Compound	System	Method	Remark	Change in the potential step ΔV = V(vacuum above) − V(vacuum below) [mV]	out-of-plane 2D switchable polarisation (magnitude of ΔPz/2) [pC/m]
MgBr₂-on-GaSe bilayer (parallel, AbbA BcA → AbbA CaB sliding)	atomic planes listed from the bottom, A/B/C for anions, layers strained to share one in-plane unit cell	HSE06-D3(BJ) on r2SCAN+rVV10 geometries	not checked against measurements	5.0	0.022
bilayer of SnSSe (Se-Sn-S from the bottom) on GaSe sliding from AbbA BaC to AbbA CbA stacking	atomic planes listed from the bottom, A/B/C for anions, layers strained to share one in-plane unit cell	HSE06-D3(BJ) on r2SCAN+rVV10 geometries	not checked against measurements	19.5	0.086
bilayer of HfSSe (Se-Hf-S from the bottom) on GaSe sliding from AbbA BcA to AbbA CaB stacking	atomic planes listed from the bottom, A/B/C for anions, layers strained to share one in-plane unit cell	HSE06-D3(BJ) on r2SCAN+rVV10 geometries	not checked against measurements	71.3	0.316